Within DFT (PBE), KDyS2 (R-3m) is found to have a formation enthalpy of -1.83 eV/atom.
hexagonal Pd$_6$GeSi$_2$ (#174) was studied in DFT (PBEsol), where its formation enthalpy equals -0.70 eV/atom.